Computed values

Crystal, Case, Method, d_min(Sb-Sb) in the cluster [angstrom], d_min(Al_surf) [angstrom], net Hirshfeld spin moment of the cluster [Bohr magnetons], "Cluster–support adhesion energy, E_adh (gas-phase cluster fixed in the adsorbed geometry as reference, positive for binding) [eV]"
Sb4 cluster on Al(111), lowest in energy among the heaped or upright isomers, r2SCAN+rVV10, 2.89, 2.74, 0.0, 6.67